Computed values

Rb₂Mo(O₂)₄ (P2₁/c); r2SCAN meta-GGA; energy above the hull (EAH) 277 meV per atom; E_coh 3.89 eV per atom; density ρ 3.70 g/cm^3
V2Rh3Ir3 (Amm2); r2SCAN meta-GGA; number of 3d electrons per vanadium atom in filled states 3.8; centre of gravity of the occupied V 3d states with respect to the Fermi energy -2.35 eV; number of 4d electrons per rhodium atom in filled states 8.2; centre of gravity of the occupied Rh 4d states with respect to the Fermi energy -3.31 eV; number of 5d electrons per iridium atom in filled states 7.8; centre of gravity of the occupied Ir 5d states with respect to the Fermi energy -3.75 eV
BaZnS₂ (Pnma); r²SCAN+rVV10; average net Bader charge per Ba atom 1.48 e; average net Bader charge per Zn atom 0.92 e; average net Bader charge per S atom -1.20 e
Pd₂VO₆ (P4₂/mnm); r2SCAN meta-GGA; largest sphere-integrated spin magnetic moment 0.57 Bohr magnetons; energy of the lowest competing magnetic order relative to the lowest altermagnetic order -21 meV per magnetic atom